Computed values

A sheet of Ge2SeTe in Pmc21 (1 layer) was studied in rev-vdW-DF2, where its E$_f$ equals -0.02 eV per atom.

Within r2SCAN+D3(BJ), Mg$_2$H$_2$O$_3$ in P$\bar{3}$m1, no. 164 is found to have an average volume per atom of 8.2 Å^3/atom.

Within r2SCAN+rVV10, a Cl-on-Se substitution in ordered PtSSe$_{0.5}$Te$_{0.5}$ in P3m1, no. 156 (1 of 4 replaced) is found to have a density of states within about 0.4 eV of the Fermi energy of 0.291 states/eV per atom.

Within PBEsol, ordered Na$_{0.5}$Li$_{0.5}$Ta$_{0.5}$Nb$_{0.5}$O$_3$ in R3, no. 146 is found to have an average volume per atom of 11.3 Å^3/atom.

Bi substituting for Pb in BaPbZr2O6 in Pmm2 (1 in 4) was studied in LDA (remark: doubtful), where its total spin magnetic moment of the cell equals 0.481 μ_B and its largest on-site spin moment equals 0.206 μ_B.

Within SevenNet-l3i5 (machine-learned potential), the (001) surface plane of MgHf$_2$O$_5$ in Cmcm, no. 63 (thickness t = 15.5 Å) is found to have a γ$_{surf}$ of 1.58 J m-2.

Within r2SCAN+D3(BJ), an atomically thin sheet of Sn$_3$Se$_5$S in R3, no. 146 (1 monolayer) (remark: doubtful) is found to have an ionization potential of 6.41 eV.

W$_3$Zr$_2$Si$_4$ in C2/m, no. 12 was studied in MACE-MPA-0 (machine-learned potential), where its ω$_{max}$(Γ) of the simulation cell equals 321.8 cm^-1.

A Ga-on-Al substitution in B2 NiAl in Pm$\bar{3}$m, no. 221 (1 of 16 replaced) was studied in PBE, where its substitution energy E$_{sub}$ equals 0.60 eV.

Ga substituting for Cd in LiCd in P-6m2 (1 in 18) was studied in PBE, where its length of lattice vector a equals 3.098 Å, its unit cell dimension c equals 4.756 Å, its average bond length at the dopant site (12 nearest neighbors) equals 2.997 Å and its change in average atomic volume equals -1.040 %.

A neutral Li interstitial in Sn2Ge7Si in Cm (30-atom cell, from the pure elements) was studied in PET-OMat-S (machine-learned potential), where its ΔE$_f$ equals -0.26 eV.

WMo$_2$S$_3$Se$_3$ in Cm, no. 8 was studied in rev-vdW-DF2, where its hole conductivity effective mass (directional harmonic mean) equals 0.763 m_e.

Within PBEsol, ordered Ta$_{0.25}$Nb$_{0.75}$N in P$\bar{6}$m2, no. 187 is found to have a density of states within about 0.4 eV of the Fermi energy of 0.200 states/eV per atom.

ZrTaAlC in P-3m1 was studied in PBEsol, where its density of states within about 0.4 eV of the Fermi energy equals 0.360 states/eV per atom.

ordered InP$_{0.5}$Sb$_{0.5}$ in R3m, no. 160 was studied in PW91, where its elastic stiffness coefficient c$_{44}$ equals 20.53 GPa, its isotropic Poisson ratio (VRH) equals 0.285, its hardness (Vickers, empirical estimate) equals 3.417 GPa, its polycrystalline longitudinal elastic wave velocity v$_l$ equals 3.879 km s⁻¹, its speed of sound (shear waves, polycrystal) equals 2.126 km s⁻¹ and its Debye temperature derived from elastic moduli equals 223.0 K.

Within PBE+rVV10L, a sheet of Hf2SSe2Te in Pm (4 layers) (remark: doubtful) is found to have a work function Φ of 4.95 eV.

ordered PdTeSe$_{0.5}$S$_{0.5}$ in P3m1, no. 156 was studied in PBE+D3(BJ), where its length of lattice vector a equals 3.869 Å and its unit cell dimension c equals 19.18 Å.

A neutral Sc vacancy (site 1 of 2) in Sc$_2$InAl$_3$N$_6$ in Amm2, no. 38 (cell size N$_{atoms}$ = 24) was studied in PBE (remark: doubtful: the moment doesn't fit the electron count, so bands are partly filled on this k-mesh), where its total spin magnetic moment of the cell equals 1.817 μ_B and its largest on-site spin moment equals 0.391 μ_B.

Within LDA, a sheet of HfSeTe in P3m1 (1 layer) is found to have a cleavage energy E$_{cl}$ of 0.25 J m-2.

The (11-20) surface of GaAlN2 in P3m1 (9.4 Å film) was studied in HSE06@PBE, where its theoretical E$_g$^dir equals 3.642 eV.

La$_2$ScAlO$_6$ in Cm, no. 8 was studied in MS2 (remark: doubtful: it includes the strain energy of another functional's geometry), where its E$_f$ equals -3.47 eV per atom.

A thin (110)-oriented layer of TiNbRu$_2$ (ca. 9 Å thick, outermost ruthenium exchanged for platinum) was studied in r2SCAN, where its work function Φ equals 4.21 eV.

A neutral Ag-on-As antisite defect in SrAg$_4$AsSb in R3m, no. 160 (28-site supercell, all Δμ = 0 relative to the elemental phases) was studied in PBEsol, where its ΔE$_f$ equals 1.24 eV.

Within PBE, the (110) surface plane of chalcopyrite CuInTe$_2$ (thickness t = 8.7 Å) is found to have an ionization potential of 4.59 eV.

An atomically thin sheet of VSnS$_4$ in C2/m, no. 12 (2 monolayers) was studied in PBE+D3(BJ) (remark: doubtful: the cells may differ in a second way, such as a distortion that only some of them made, so their differences needn't come from the stated change), where its magnetic moment per atom equals 0.13 μB/atom.

Within SevenNet-l3i5 (machine-learned potential), a neutral Sn-on-S antisite defect (next to 3 Ta) in TaSnS$_4$ in P$\bar{3}$m1, no. 164 (24-site supercell, all Δμ = 0 relative to the elemental phases) (remark: doubtful: it includes the strain energy of another functional's geometry) is found to have a ΔE$_f$ of 2.64 eV.

Within r2SCAN, a Nb-on-Hf substitution (site 2 of 2) in ordered HfGe$_{0.5}$Si$_{0.5}$O$_4$ in C2, no. 5 (1 of 4 replaced) is found to have a length of lattice vector a of 6.767 Å, a cell parameter along the b axis of 10.36 Å, a unit cell dimension c of 4.785 Å, an average bond length at the dopant site (8 nearest neighbors) of 2.173 Å and a change in average atomic volume of -0.590 %.

A neutral Cl vacancy in monoclinic KO$_3$Cl (cell size N$_{atoms}$ = 40) was studied in HSE06+D3(BJ), where its theoretical energy separation between the highest filled and lowest empty states equals 3.521 eV, its total spin magnetic moment of the cell equals 1 μ_B and its largest on-site spin moment equals 0.378 μ_B.

Within MACE-MPA-0 (machine-learned potential), NaLaZrTiO$_6$ in P2/m, no. 10 is found to have a compression modulus of 160 GPa.

beta-Ge3N4 in P63/m was studied in LDA, where its length of lattice vector a equals 8.029 Å and its unit cell dimension c equals 3.073 Å. In experiments on it, a = 8.028, c = 3.077 Å (β).

Within PBEsol, the (10$\bar{1}$0) surface plane of PdCo$_2$ in P6$_3$/mmc, no. 194 (thickness t = 14.5 Å) (remark: doubtful: it includes the strain energy of another functional's geometry) is found to have a γ$_{surf}$ of 2.51 J m-2.

Within Stillinger-Weber (force field), ordered Zn$_{0.75}$Cd$_{0.25}$S in P$\bar{4}$3m, no. 215 is found to have an average volume per atom of 21.1 Å^3/atom.